When monoclinic CoGe (C2/m) is calculated with RPBE (remark: not checked against measurements), the Sharvin conductance per unit area through the (111) plane is 0.770 ×10¹⁵ S/m² and the direction-averaged specific Sharvin conductance is 0.605 ×10¹⁵ S/m².

When Au on a lattice site paired with N on a lattice site ($\mathrm{Au_{Si}}$–$\mathrm{N_{Si}}$) in diamond cubic Si (net spin 1 μB at charge +1 and 2 μB at charge 0) is calculated with r2SCAN (remark: the spin is unsure), the total mass-weighted distortion ΔQ (+1/0) is 1.33 amu^½ Å and the largest single-atom relaxation between charge states +1 and 0 is 0.08 Å.

When an ordered monolayer of the carboxylic acid C12H25NO2 (R-COOH → RCOO* + ½ H2, R = 11-aminoundecyl) on clean Mo(110) (3.58 molecules per nm², 1 per cell) is calculated with rev-vdW-DF2 (remark: not checked against measurements; a carboxylate has bent over, and binds through its carbon too), the ΔE$_{rxn}$ per molecule (vs uncoated surface + gas, negative if favourable) is -3.34 eV and the areal reaction energy ΔE/A (uncoated surface and gas as reference, ΔE < 0 favorable) is -11.9 eV/nm².

We ran transition-state theory with Eckart tunneling on PBE0-D3(BJ)//ωB97X-D3(BJ) on the metathesis reaction GaH$_{2}$(CH$_{3}$) + AlH$_{3}$ → GaH$_{3}$ + AlH$_{2}$(CH$_{3}$) in the gas phase (remark: not checked against measurements; overstated, as the saddle lies below the reactants; the pair may be trapped as a complex) and found that its log10 of the high-pressure-limit rate constant (cm³ molecule⁻¹ s⁻¹) at 100 °C is -9.3, its log10 of the high-pressure-limit rate constant (cm³ molecule⁻¹ s⁻¹) at 200 °C is -9.3, its log10 of the high-pressure-limit rate constant (cm³ molecule⁻¹ s⁻¹) at 300 °C is -9.5 and its log10 of the high-pressure-limit rate constant (cm³ molecule⁻¹ s⁻¹) at 400 °C is -9.9.

We ran LAK ΔSCF on r²SCAN geometries on an In atom (with a share of the trapped electrons; neighbours O at 2.07, 2.22, 2.26 and 2.28 Å; nearest metal In at 2.83 Å; 1.9 Å from the defect) at an O vacancy holding one H (charge -1; as H on metal; the missing O was bonded to 3 In and 1 Zn; nearest metals In at 1.9 Å, Zn at 2.2 Å, In at 2.3 Å, In at 2.5 Å and Ga at 3.2 Å) in a-InGaZnO (In:Ga:Zn = 4:1:1) (remark: not checked against measurements; a learned potential made the glass; it may ionize in a larger cell; metals trap two of the electrons, and in HSE06 such forms are almost never as stable as charge +1; without the cell's charged background, about 0.2 eV higher per unit of positive charge) and found that its In 3d chemical shift in binding energy, referenced to the average of all In sites in the defect-free film is -0.77 eV.

When an O atom (bonded to 2 In and 1 Ga; 3.77 Å from the defect) at an O vacancy holding two H (charge 0; as two H on metals; the missing O was bonded to 3 In and 1 Ga; nearest metals Ga at 2.1 Å, In at 2.2 Å, In at 2.2 Å, In at 2.3 Å and In at 3.6 Å) in amorphous In-Ga oxide (In:Ga = 3:1) is calculated with r2SCAN (remark: not checked against measurements; a learned potential made the glass; with the core hole its sign may differ), the initial-state chemical shift of the O 1s binding energy from its mean in the defect-free film is 0.19 eV and the initial-state oxygen 1s core-electron binding energy minus that of the same atom without the defect is 0.07 eV.

When an O atom (bonded to 1 Ga at 1.79 Å, 1 Zn at 1.95 Å and 1 In at 2.23 Å; 2.7 Å from the defect's centre; 5.0 Å into the amorphous InGaZnO4 from the interface) at an O vacancy (charge +2; 6.3 Å into the amorphous InGaZnO4 from the interface) in a stack of a-HfO$_{2}$-coated a-InGaZnO$_{4}$ is calculated with HSE06 (remark: one small model of the interface; includes a wider rearrangement of the stack; atoms move off their sites), the IAO-derived net atomic charge q(O) in the ground state is -0.92 e.

We ran r²SCAN with a full core hole on an O atom (neighbours Ga at 1.84 Å (which has 4 O), In at 2.08 Å (5 O), In at 2.27 Å (5 O)) in In-Ga-O in the amorphous phase (In:Ga at. ratio 1:2) (defect-free, quenched sample 7, 1 eV broadening, energy scale calibrated to ZnO's measured peak) (remark: such values missed their lab check; a learned potential made the glass) and found that its O K-edge onset energy (σ = 0.25 Mb) is 531.33 eV, its center of gravity of the O K-edge absorption from 528 to 548 eV is 538.45 eV, its O K-edge XANES peak energy (peak 1 of 3) is 533.1 eV, its absorption peak position E$_{peak}$ at the O K edge (peak 2 of 3) is 537.9 eV and its energy of the 3rd of 3 peaks in the O K-edge XAS spectrum is 542.4 eV.

We ran PBEsol on HSE06 geometries on Zr-site Sc paired with Zr-site Ti ($\mathrm{Sc_{Zr}}$–$\mathrm{Ti_{Zr}}$) in m-ZrO$_{2}$ (charge 0, spin 1/2, about C1 symmetry, nucleus: Zr with 7 O at 2.06 to 2.26 Å, 2.26 Å from the atom with the most spin) (remark: a lower, rearranged state exists) and found that its quadrupolar coupling constant of ⁹¹Zr is -31.2 MHz and its spin density integrated over the atom's Voronoi cell is -0.010 electrons.

When Te-site F ($\mathrm{F_{Te}}$) in ZnTe (F$\bar{4}$3m) (charge +1, F relaxed off the site) is calculated with PBEsol (partly with r²SCAN force constants) + T-matrix (remark: not checked against measurements; the defect's scattering is probably a little low; a charged defect's resonance can depend on the cell's size), the lowest-lying phonon scattering resonance frequency, phase-shift derived, sharp or broad is 2.3 THz.

We ran LC-ωPBE on an unsaturated bond on a Ge atom bonded to three other Ge atoms, close to the interface of GeO$_{2}$ on Ge(001) (1.5 Å into the Ge from interface 2, total charge 0, reaction: Ge• + NH3 → Ge-NH2 + H) (remark: one path at one site in one model; the bonds that change differ from those named; the released atom ends up bonded, not free; an end point may not be fully relaxed; may include a change elsewhere in the stack; not checked against measurements) and found that its initial-state energy relative to the isolated neutral dangling bond and gas-phase NH$_{3}$ is 0.35 eV, its apparent activation energy relative to the separated neutral dangling bond and gas-phase NH$_{3}$ is 1.29 eV and its ΔE$_{FS}$ vs. DB⁰ + NH$_{3}$(g) is -0.23 eV.

We ran HSE06 on C on O's site next to Nb on Hf's site in monoclinic HfO2 (P21/c) (charge +2, spin 1/2, on the O site with 3 Hf at a mean 2.08 Å, about C1 symmetry, nucleus: C with 1 O at 1.40 Å, 1 Nb at 2.02 Å and 1 Hf at 2.30 Å, part of the defect and with the most spin) and found that its ¹³C Fermi contact term a is 81.2 MHz, its dipolar ¹³C hyperfine coupling constant T (A∥ = a$_{iso}$ + 2T) is 58.0 MHz, its spin density integrated over the atom's Voronoi cell is 0.644 electrons, its s-projected spin magnetization within the atom's PAW sphere is 0.022 electrons and its local p-channel spin population (PAW-sphere projection) is 0.321 electrons.